Crystal & Space group & System & Theory & M_tot(with vacancy) − M_tot(pristine) [μ_B] \\
\hline
Ag2 La1 Zn3 & P6/mmm, #191 & neutral vacant lanthanum site (VLa) & DFT-r2SCAN & 0.00 \\
Ac1 Te1 & Fm-3m, #225 & neutral vacant tellurium site (VTe) & r2SCAN+rVV10 & 0.00 \\
Ag2 B1 Ga1 Se4 & I-4, #82 & neutral vacant silver site (VAg) & DFT-r2SCAN & 0.00 \\
ordered ZnTe0.5S0.5 & Cm, #8 & neutral vacant sulfur site (VS) & r2SCAN+rVV10 & 0.00 \\
ScAgIn2 & P4/mmm & neutral In vacancy & DFT-PBEsol & 0.00 \\
chalcopyrite silver indium telluride & - & neutral vacant silver site (VAg) & r2SCAN+rVV10 & 0.00 \\
C4 Ta3 Ti1 & Pm-3m, #221 & neutral vacant carbon site (VC) & DFT-r2SCAN & 0.00 \\
Ag1 As2 In3 Te2 & P-4m2, #115 & neutral vacant silver site (VAg) & r2SCAN+rVV10 & 0.00 \\